Computed values

## ditantalum silicide (I4/mcm, No. 140), Si-rich by 0.2 at.%
RPBE + dilute-defect thermodynamics results
remark: the same calculation in r2SCAN missed its lab check on diffusion in compounds
total effective activation energy (vacancy formation plus migration) for diffusion perpendicular to the c axis by Ta vacancies at 300 °C: 4.51 eV
Q2V,eff (⟂ c, 300 °C), E_f,2V + Em,2V: 6.92 eV
effective activation energy of diffusion perpendicular to the c axis at 300 °C, Ta interstitial mechanism, formation and migration included: 9.30 eV

## TaSi2 (P6222), 0.2 at.% excess Si
r²SCAN + dilute-defect thermodynamics results
remark: this method missed its lab check on diffusion in compounds; a lower path may exist
total effective activation energy (vacancy formation plus migration) for diffusion perpendicular to the c axis by Ta vacancies at 300 °C: 5.51 eV
total effective activation energy Q for diffusion perpendicular to the c axis by the Si antisite/vacancy defect pair at 300 °C, sum of formation and migration terms: 4.98 eV
Q2V,eff (⟂ c, 300 °C), E_f,2V + Em,2V: 5.92 eV
effective activation energy of diffusion perpendicular to the c axis at 300 °C, Ta interstitial mechanism, formation and migration included: 9.92 eV